Computed values

Q: What does HSE06 with spin-orbit coupling give for Bi2GeO5 (Cmc21)?
A: The direct–fundamental bandgap difference ΔEg in HSE06 with SOC is 0.23 eV.